DFT results

compound & space group & theory & result \\
\hline
Ge$_{2}$TiSnO$_{6}$ & R3m, #160 & MACE-MPA-0 (machine-learned potential) & shear modulus (Hill average) 23.25 GPa; Young's modulus (Hill average) 63.80 GPa; elastic constant C11 172.2 GPa; elastic constant C12 101.0 GPa; elastic constant C13 38.81 GPa; elastic constant C33 101.4 GPa \\
ZrTi2Hf2N5 & R3m & PET-MAD-S 1.6 (machine-learned potential) & shear modulus (Hill average) 139.5 GPa; Young's modulus (Hill average) 348.8 GPa; elastic constant C11 401.2 GPa; elastic constant C12 124.6 GPa; elastic constant C13 166.5 GPa; elastic constant C33 378.4 GPa \\
CaSrZr$_{2}$O$_{6}$ & Cmmm, #65 & MACE-MPA-0+D3(BJ) (machine-learned potential) & shear modulus (Hill average) 88.57 GPa; Young's modulus (Hill average) 223.0 GPa; energy relative to the Amm2 structure -47.07 meV/atom \\
HfSSe & C2/m & PBE+D3(BJ) & shear modulus (Hill average) 26.64 GPa; Young's modulus (Hill average) 64.45 GPa \\
Nb$_{3}$HfO$_{8}$ & Imm2, #44 & MACE-MPA-0 (machine-learned potential) & shear modulus (Hill average) 76.97 GPa; Young's modulus (Hill average) 206.1 GPa; highest zone-centre vibration of the computed cell 681.7 cm⁻¹; energy relative to the Cmmm order -10.62 meV/atom; Poisson's ratio (Hill average) 0.339; longitudinal speed of sound in a polycrystal 6.959 km/s \\
HgMg$_{7}$S$_{6}$Se$_{2}$ & Cm, #8 & SevenNet-l3i5+D3(BJ) (machine-learned potential) & shear modulus (Hill average) 15.93 GPa; Young's modulus (Hill average) 43.63 GPa \\
CuScW$_{2}$O$_{8}$ & P2, #3 & MACE-MPA-0 (machine-learned potential) & shear modulus (Hill average) 41.55 GPa; Young's modulus (Hill average) 111.8 GPa; Poisson's ratio (Hill average) 0.345; longitudinal speed of sound in a polycrystal 5.040 km/s; transverse speed of sound in a polycrystal 2.449 km/s; elastic Debye temperature 357.2 K \\
In$_{8}$P$_{7}$As & R3, #146 & GFN1-xTB (tight binding) & shear modulus (Hill average) 26.53 GPa; Young's modulus (Hill average) 70.26 GPa; elastic constant C11 96.94 GPa; elastic constant C12 43.51 GPa; elastic constant C13 51.21 GPa; elastic constant C33 119.3 GPa \\